* Al occupying one In site near the interface between (001)-oriented bixbyite In$_{2}$O$_{3}$ and an amorphous Al$_{2}$O$_{3}$ overlayer, distance to interface 1: 1.1 Å, bixbyite In$_{2}$O$_{3}$ side: HSE06 hybrid DFT (remark: one site in one model; this method missed its lab check) +2/+1 transition level above the VBM of bixbyite In$_{2}$O$_{3}$ 0.77 eV, +1/0 transition level above the VBM of bixbyite In$_{2}$O$_{3}$ 0.79 eV
* bare Co(0001), MoCl5 adsorbed on a full inhibitor layer of acetic acid (bound by AcOH → C2H3O2* + ½ H2; 6.8 per nm²), 1.47 nm² cell: r²SCAN+rVV10 (remark: the adsorbed precursor is ionized, so this holds only at about one per cell) nearest-neighbor distance from the molecule's Cl to inhibitor H 2.66 Å, height of the precursor's Mo relative to the undisturbed layer's topmost non-H atom 3.3 Å, net Bader charge of the adsorbed molecule -0.78 e